Calculated properties

PtLi2Rb2O4 (C2/m, no. 12) (on the lattice of K2Li2PtO4) was studied in r2SCAN, where its mean nearest-neighbor separation equals 2.074 Å and its ⟨dNN⟩ (Rb site, 8-fold coordination) equals 2.822 Å.

Within HSE06, Al2CdS4 (P-42m, no. 111) (on the lattice of MgAl2S4) is found to have a mean nearest-neighbor separation of 2.296 Å and a ⟨dNN⟩ (Cd site, 4-fold coordination) of 2.502 Å.

Cd3Sn3S2Se4 (P-3m1) (on the lattice of Pb3Sn3S2Se4) was studied in r2SCAN, where its mean nearest-neighbor separation equals 2.999 Å and its ⟨dNN⟩ (Cd site, 6-fold coordination) equals 2.936 Å.

Sn4SSe2Te (P2/m) (on the lattice of Pb4SSe2Te) was studied in r2SCAN, where its mean nearest-neighbor separation equals 3.076 Å and its ⟨dNN⟩ (Sn site, 6-fold coordination) equals 3.113 Å.

Within PBEsol, MoZr7 (P4/mmm, no. 123) (on the lattice of Ta7Mo) is found to have a mean nearest-neighbor separation of 2.799 Å and a mean distance between the Zr site and its first-shell neighbors of 2.959 Å.

Within r2SCAN, Hf2SiGe (Amm2, no. 38) (on the lattice of Ti2SiGe) is found to have a mean nearest-neighbor separation of 2.481 Å and a ⟨dNN⟩ (Hf site, 7-fold coordination) of 2.664 Å.

Within r2SCAN, Sn2ZnMgAs4 (I-4, no. 82) (+2% biaxial strain in the (100) plane, other dimensions held) is found to have a mean nearest-neighbor separation of 2.567 Å, a smallest first-neighbour distance of zinc of 2.518 Å and a longest Zn–neighbour distance in the first coordination sphere of 2.520 Å.

Within r2SCAN, LuY3B4 (Cm, no. 8) (+1.6% biaxial strain in the (001) plane, other dimensions held) is found to have a mean nearest-neighbor separation of 2.165 Å, a smallest first-neighbour distance of yttrium of 2.616 Å and a longest Y–neighbour distance in the first coordination sphere of 2.749 Å.

Within r2SCAN+D3(BJ), Sn2SiSe6 (R-3, no. 148) (on the lattice of Sn2GeSe6) is found to have a mean nearest-neighbor separation of 2.551 Å and a ⟨dNN⟩ (Si site, 6-fold coordination) of 2.506 Å.

Within r2SCAN, MgScPt (Cmcm) (-4.5% biaxial strain in the (001) plane, other dimensions held) is found to have a mean nearest-neighbor separation of 2.664 Å, a smallest first-neighbour distance of platinum of 2.656 Å and a longest Pt–neighbour distance in the first coordination sphere of 2.899 Å.

TiS2 (R3m, no. 160) (on the lattice of TiSe2) was studied in r2SCAN+D3(BJ), where its mean nearest-neighbor separation equals 2.488 Å and its ⟨dNN⟩ (S site, 3-fold coordination) equals 2.489 Å.

HfO2 (P42/nmc, no. 137) (-3.6% biaxial strain in the (001) plane, other dimensions held) was studied in r2SCAN, where its mean nearest-neighbor separation equals 2.020 Å, its smallest first-neighbour distance of oxygen equals 2.020 Å and its longest O–neighbour distance in the first coordination sphere equals 2.020 Å.

Within r2SCAN, trigonal BaSi2 (+1.5% biaxial strain in the (0001) plane, other dimensions held) is found to have a mean nearest-neighbor separation of 2.763 Å, a smallest first-neighbour distance of barium of 3.336 Å and a longest Ba–neighbour distance in the first coordination sphere of 3.336 Å.

Within r2SCAN, Ni3AgAu2In6 (R-3) (+4.5% biaxial strain in the (0001) plane, other dimensions held) is found to have a mean nearest-neighbor separation of 2.662 Å, a smallest first-neighbour distance of indium of 2.716 Å and a longest In–neighbour distance in the first coordination sphere of 2.975 Å.

Within r2SCAN, Cu3Ni (Pmm2) (on the lattice of Cu3Al) is found to have a mean nearest-neighbor separation of 2.527 Å and a ⟨dNN⟩ (Ni site, 12-fold coordination) of 2.583 Å.

Within r2SCAN, CuLa2LiO2Se2 (P-4m2, no. 115) (on the lattice of LiLa2CuO2S2) is found to have a mean nearest-neighbor separation of 2.401 Å and a ⟨dNN⟩ (Se site, 4-fold coordination) of 2.455 Å.